First-principles data

Task: estimate the DFT (PBEsol) result for löllingite-type ruthenium diarsenide (+2% (001) biaxial strain, out-of-plane dimension fixed).
Answer: mean distance to the nearest neighbour 2.484 Å, shortest distance from Ru to its first shell of neighbours 2.484 Å and longest distance from Ru to its first shell of neighbours 2.497 Å

Q: What does DFT (PBEsol) give for LuAuSn (space group F-43m) (on the lattice of ScAuSn)?
A: The mean distance to the nearest neighbour is 2.780 Å and the mean distance from the Lu site to its 4 nearest neighbours is 2.780 Å.

Task: estimate the DFT (PBEsol) result for TaNb2N3 (space group P-62m) (fixed TaW2N3 cell).
Answer: mean distance to the nearest neighbour 2.184 Å and mean distance from the Nb site to its 6 nearest neighbours 2.198 Å

Task: estimate the DFT (PBEsol) result for hcp elemental cadmium (space group P6_3/mmc) (+1.5% (10-10) biaxial strain, out-of-plane dimension fixed).
Answer: mean distance to the nearest neighbour 2.977 Å, shortest distance from Cd to its first shell of neighbours 2.977 Å and longest distance from Cd to its first shell of neighbours 3.280 Å

Task: estimate the DFT (PBEsol) result for fcc metallic silver (+1.5% [110]/[001] shear strain).
Answer: mean distance to the nearest neighbour 2.850 Å, shortest distance from Ag to its first shell of neighbours 2.850 Å and longest distance from Ag to its first shell of neighbours 2.881 Å

Q: What does DFT (PBEsol) give for GaAlN2 (space group R-3m) (fixed ScAlN2 cell)?
A: The mean distance to the nearest neighbour is 2.123 Å and the mean distance from the Ga site to its 6 nearest neighbours is 2.167 Å.

Q: What does r2SCAN meta-GGA give for Ga2Cu (space group P-3m1) (fixed Al2Cu cell)?
A: The mean distance to the nearest neighbour is 2.558 Å and the mean distance from the Ga site to its 12 nearest neighbours is 2.745 Å.

Task: estimate the DFT (PBEsol) result for LaRu2 (space group Fd-3m) (fixed LaAl2 cell).
Answer: mean distance to the nearest neighbour 3.014 Å and mean distance from the Ru site to its 6 nearest neighbours 2.850 Å

Q: What does DFT (PBEsol) give for TiPtSi (space group F-43m) (fixed HfPtSi cell)?
A: The mean distance to the nearest neighbour is 2.619 Å and the mean distance from the Ti site to its 4 nearest neighbours is 2.619 Å.

Task: estimate the DFT (PBEsol) result for WMoSi (space group F-43m) (on the lattice of WRuSi).
Answer: mean distance to the nearest neighbour 2.499 Å and mean distance from the Mo site to its 8 nearest neighbours 2.499 Å

Q: What does DFT (PBEsol) give for VGeSi (space group I4mm) (fixed WGeSi cell)?
A: The mean distance to the nearest neighbour is 2.607 Å and the mean distance from the V site to its 10 nearest neighbours is 2.654 Å.

Q: What does DFT (PBEsol) give for Heusler ScAu2Al (fixed ScAu2In cell)?
A: The mean distance to the nearest neighbour is 2.895 Å and the mean distance from the Al site to its 8 nearest neighbours is 2.895 Å.

Q: What does DFT (PBEsol) give for SrGaSiH (space group P3m1) (-2% isotropic strain within the (0001) plane) (remark: doubtful)?
A: The mean distance to the nearest neighbour is 2.079 Å.

Q: What does DFT (PBEsol) give for TiNbN2 (space group P-6m2) (on the lattice of TiMoN2)?
A: The mean distance to the nearest neighbour is 2.132 Å and the mean distance from the Nb site to its 6 nearest neighbours is 2.166 Å.